Calculated properties

## In3PAsSb (space group Cm)
PET-MAD-S 1.6 (machine-learned potential) results
GH: 24.17 GPa
E_Hill: 63.04 GPa
ν_VRH: 0.304
Vickers hardness predicted by an empirical model: 3.649 GPa
speed of sound (longitudinal, polycrystalline): 3.996 km/s
vt (polycrystal): 2.119 km/s

## In4AlGaAs3Sb3 (space group Cm)
PET-MAD-S 1.6 (machine-learned potential) results
GH: 24.73 GPa
E_Hill: 63.69 GPa
maximum phonon frequency at Γ (simulation cell): 342.2 cm^-1
ΔE_mix vs. P1 In4Al2As3Sb3 and P1 In4Ga2As3Sb3: 4.494 meV atom⁻¹

## YNbO4 (yttrium niobate) (space group P2_1)
MACE-MPA-0 (machine-learned potential) results
GH: 63.32 GPa
E_Hill: 163.3 GPa
ν_VRH: 0.290
speed of sound (longitudinal, polycrystalline): 6.276 km/s
vt (polycrystal): 3.415 km/s
θD^el: 488.3 K

## HfZrTi2Ge2Si6 (space group C2)
PET-OMat-S (machine-learned potential) results
GH: 87.30 GPa
E_Hill: 212.2 GPa
maximum phonon frequency at Γ (simulation cell): 373.1 cm^-1
ΔE_mix vs. C2 HfTiGeSi3 and C2 ZrTiGeSi3: -0.218 meV atom⁻¹
ν_VRH: 0.215
speed of sound (longitudinal, polycrystalline): 6.374 km/s

## cubic zirconia (space group Fm-3m)
GGA-PBEsol results
GH: 111.1 GPa
E_Hill: 290.9 GPa
ν_VRH: 0.309
speed of sound (longitudinal, polycrystalline): 7.997 km/s
vt (polycrystal): 4.203 km/s
θD^el: 632.2 K
expt.: Young's modulus = 200 GPa (cubic, ceramic, 293 K), Poisson's ratio = 0.31 (cubic, 298 K); ZrO2 (monoclinic, P21/c): shear modulus = 97 GPa (polycrystal, extrapolated to zero porosity); ZrO2 (phase not stated): longitudinal speed of sound = 7020 m/s (ceramic, sample density 5.70 g/cm3), transverse speed of sound = 3660 m/s (ceramic, sample density 5.70 g/cm3)

## rock-salt aluminum arsenide
GFN1-xTB (tight binding) results
GH: 32.44 GPa
E_Hill: 87.06 GPa
C11: 200.4 GPa
C12: 37.43 GPa
C44: 15.53 GPa
expt.: AlAs (F-43m): shear modulus = 42.4 GPa, Young's modulus = 116 GPa

## ordered Ta0.5Nb0.5C (space group C2/m)
PET-OMat-S (machine-learned potential) results
GH: 168.9 GPa
E_Hill: 426.8 GPa

## Al5GaN6 (space group P31m)
MACE-MPA-0 (machine-learned potential) results
GH: 108.3 GPa
E_Hill: 270.2 GPa
C11: 348.9 GPa
C12: 127.6 GPa
C13: 84.05 GPa
C33: 319.3 GPa

## TiNiSi2 (space group P4/mmm)
MACE-MPA-0 (machine-learned potential) results
GH: 65.39 GPa
E_Hill: 175.7 GPa
C11: 247.0 GPa
C12: 164.3 GPa
C13: 148.4 GPa
C33: 268.9 GPa

## In4As3Sb (space group P-43m)
PET-MAD-S 1.6 (machine-learned potential) results
GH: 22.37 GPa
E_Hill: 58.63 GPa
C11: 70.22 GPa
C12: 42.23 GPa
C44: 30.63 GPa
ν_VRH: 0.310

## Ga5AlP2NAs3 (space group Pm)
GGA-PBEsol results
GH: 45.70 GPa
E_Hill: 115.6 GPa
maximum phonon frequency at Γ (simulation cell): 526.6 cm^-1
ΔE_mix vs. Pm Ga5AlP3As3 and Pm Ga5AlN3As3: 42.33 meV atom⁻¹
ν_VRH: 0.265
Vickers hardness predicted by an empirical model: 6.900 GPa

## ordered In4Se1.25S1.75 (space group Pm)
SevenNet-0 (machine-learned potential) results
remark: doubtful: it relaxed to a cell whose proportions differ from the given one's by over 8%
GH: 9.64 GPa
E_Hill: 25.34 GPa
maximum phonon frequency at Γ (simulation cell): 242.8 cm^-1
ΔE_mix vs. Pnnm In4Se3 and Pnnm In4S3: 1.706 meV atom⁻¹

## ordered AlP0.5As0.5 (space group Pmn2_1)
GFN1-xTB (tight binding) results
GH: 33.38 GPa
E_Hill: 86.18 GPa
ν_VRH: 0.291
Vickers hardness predicted by an empirical model: 5.040 GPa
speed of sound (longitudinal, polycrystalline): 6.050 km/s
vt (polycrystal): 3.285 km/s

## BaNb2O6 (barium metaniobate) (space group P-31m)
MACE-MPA-0 (machine-learned potential) results
GH: 34.75 GPa
E_Hill: 91.42 GPa
C11: 182.4 GPa
C12: 98.34 GPa
C13: 39.40 GPa
C33: 93.62 GPa

## Cs2CaHgF6 (space group Fm-3m)
SevenNet-l3i5 (machine-learned potential) results
GH: 16.85 GPa
E_Hill: 44.97 GPa
maximum phonon frequency at Γ (simulation cell): 438.4 cm^-1
ΔE_mix vs. Pm-3m CsHgF3 and Pm-3m CsCaF3: 11.40 meV atom⁻¹

## LaNO4 (space group I4_1/amd)
MACE-MPA-0 (machine-learned potential) results
GH: 21.12 GPa
E_Hill: 58.74 GPa
C11: 123.6 GPa
C12: 28.80 GPa
C13: 75.55 GPa
C33: 318.1 GPa